Calculated properties

Ti5V7 (P-3m1); SG4; density of states within about 0.4 eV of the Fermi level 1.966 states/eV per atom
orthorhombic rubidium potassium gold antimonide (RbKAuSb) (Ama2), neutral interstitial H, supercell size: 32 atoms, reference: pure elements; HSE06 (remark: doubtful: it includes the strain energy of another functional's geometry); formation energy 1.3 eV
CuSnBi (F-43m), Al substituting for Sn, 1 in 8; mBEEF (remark: doubtful: it includes the strain energy of another functional's geometry); substitution energy -0.1 eV
Ni2BiS (Pmma); LDA; density of states within about 0.2 eV of the Fermi level 0.587 states/eV per atom
trigonal Ga5Al3Se5S3 (P3m1); PBEsol+D3(BJ) (remark: doubtful: it includes the strain energy of another functional's geometry); formation energy -0.6 eV per atom
monoclinic Sn2Ge5C (Pm), neutral Sn-site vacancy (next to 3 Ge and 1 Sn), 32 atoms per supercell; HSE06; density of states within about 0.4 eV of the Fermi level 0.163 states/eV per atom
tetragonal WRuNi2 intermetallic (P4/mmm), neutral interstitial H, supercell size: 32 atoms, reference: pure elements; r2SCAN; formation energy 0.3 eV
Sn3S2Se4, neutral Se-on-Sn antisite (next to 4 S and 2 Se) in a sheet, 27-atom cell; HSE06; calculated widest gap near the Fermi level 1.758 eV; calculated gap between filled and empty levels 1.758 eV